First-principles data

Compound  System  Theory  Remark  Arrhenius activation energy of molecular desorption (250 °C) [eV]  Log10 of the rate constant of molecular desorption in s⁻¹ (150 °C)  Log10 of the rate constant of molecular desorption in s⁻¹ (250 °C)  Log10 of the rate constant of molecular desorption in s⁻¹ (350 °C)
a-SiO2 with an OH site density of 4.1 sites/nm²  Mo(CO)6 adsorbed on a full inhibitor layer of butylphosphonic acid (bound by BuPO3H2 + OH* → PC4H10O3* + H2O; 3.4 per nm²), simulation cell cross-section 1.45 nm²  transition-state theory on optB88-vdW//r2SCAN+rVV10  not checked against measurements; one patch of a glass that a learned potential made; the slab has a lower form; with estimated vibrations  0.80  6.9  8.7  10.0